First-principles data

Compound  Symmetry  System  Theory  Remark  Result
CuNaC2  P4/mmm  -  hybrid DFT (HSE06)  -  theoretical E_gap 2.13 eV
ZnHgSSe  R3m  (11-20) surface plane, thickness t = 4.0 Å  DFT (r2SCAN)  -  mean distance to the closest neighbouring atom 2.355 Å; extent of the slab's atomic coordinates along the surface normal 2.801 Å; shortest interatomic distance d_min 2.248 Å
Ga2Ir2La  I4/mmm  lead substitutional on gallium, 1 out of 10  vdW-DF-cx  -  density of states N(E) averaged over approximately EF ± 0.4 eV 0.460 states/eV per atom
Co2Ta  Fd-3m  rhenium substitutional on cobalt, 1 out of 16  SOGGA  -  density of states N(E) averaged over approximately EF ± 0.4 eV 1.355 states/eV per atom; spin polarization P close to the Fermi level -7.20 %; max. atomic spin moment ms 0.337 μ_B
TaCu3S3Te  R3m  neutral tantalum self-interstitial, 32 atoms per supercell  HSEsol  -  theoretical largest spacing between adjacent energy levels near the Fermi level 0.627 eV; theoretical energy separation between the highest filled and lowest empty states 0.511 eV; net spin magnetization integrated over the cell 1 μ_B; max. atomic spin moment ms 0.415 μ_B
AlCo2Ti3  P4/mmm  -  DFT (PBEsol)  -  a-axis length 2.820 Å; cell parameter along the c axis 10.38 Å; density 5.803 g/cc; mean distance to the closest neighbouring atom 2.573 Å; shortest interatomic distance d_min 2.481 Å
Ba4PoI4  C2/m  (001) surface plane, thickness t = 10.4 Å  DFT (r2SCAN)  -  surface energy σ 0.14 J m-2
Sn2PbRb2Se4  C2/m  -  rMS-RPBEl  doubtful: it includes the strain energy of another functional's geometry  enthalpy of formation -0.68 eV per atom
Au3Pd12Sb  P4/mmm  neutral gold vacancy (site 1 of 2), 32 atoms per supercell  DFT (r2SCAN)  -  mean radial displacement of the defect's first coordination shell (positive outward) -0.058 Å; maximum atomic displacement in the host lattice 0.092 Å
SnIrHf  F-43m  (110) surface plane, thickness t = 6.7 Å  r2SCAN+SOC  -  work function 4.20 eV
In2K3Br5  I4/mmm  -  HSEsol  -  theoretical E_gap 2.43 eV
Ga4Rh5Fe  P4/mmm  (110) surface plane, thickness t = 6.3 Å  hybrid DFT (HSE06)  -  density of states N(E) averaged over approximately EF ± 0.2 eV 0.296 states/eV per atom; spin polarization P close to the Fermi level -24.07 %; max. atomic spin moment ms 3.707 μ_B